Simulation summary

HSE predicts that Ca on Zr's site next to Ti on Zr's site in monoclinic ZrO2 (P21/c) (charge -1, spin 1/2, about C1 symmetry, nucleus: Zr with 7 O at 2.05 to 2.22 Å, 2.2 Å from the atom with the most spin) (remark: this charge is never the stable one; the isotropic part lacks core polarization) has a ⁹¹Zr dipolar hyperfine term T (A∥ = a_iso + 2T) of 0.36 MHz. DD-PBE0 on HSE06 geometries predicts that C on O's site next to W on Hf's site in HfZrO4 (Pc) (polar orthorhombic phase, Hf and Zr in alternate (001) planes, charge -1, spin 1/2, on the O site with 1 Hf and 2 Zr at a mean 2.11 Å, about C1 symmetry, nucleus: Zr with 7 O at 2.04 to 2.24 Å, 3.41 Å from the atom with the most spin) (remark: hardly checked against measurements for such a metal; the isotropic part lacks core polarization) has a ⁹¹Zr dipolar hyperfine term T (A∥ = a_iso + 2T) of 0.61 MHz.